formula, symmetry, system, theory, remark, result
TiCo4Ge3, I4/mmm, -, PBEsol, -, energy of formation -0.32 eV/atom
Rh6Pt, C2/m, -, HSE06, -, calculated band gap 0.00 eV
DyInCu3Au, R3m, -, MACE-MPA-0 (machine-learned potential), -, bulk modulus 100 GPa
TiCl3 (titanium trichloride), -, free-standing 2D crystal, HSEsol, doubtful: this k-mesh is coarse for a metal, electron affinity 4.41 eV